Formula  System  Method  Remark  Mean ICOHP of the intact back bonds to Si before the modification (surface Si bonded to 1 Br of the added atoms) [eV]  Mean ICOHP of the intact back bonds to Si after the modification (surface Si bonded to 1 Br of the added atoms) [eV]
H-terminated Si(110) (one H per top Si atom) with 2.4 H per nm² replaced by Br  1.25 nm² cell  r²SCAN+rVV10  from a provisional projection  -5.56  -5.56